Task: estimate the LAK on r2SCAN geometries result for a Zn atom (bonded to 4 O; 2.84 Å from the defect) at interstitial H (charge -1; as H on metal; nearest metals Zn at 1.7 Å, Zn at 1.7 Å, Zn at 2.6 Å, Zn at 2.8 Å and Zn at 3.3 Å) in amorphous InGaZnO4 (remark: such values missed their lab check; a learned potential made the glass; usually not the lowest form at this charge; includes a lasting rearrangement of the glass).
Answer: quadrupole coupling C_Q of ⁶⁷Zn 24.5 MHz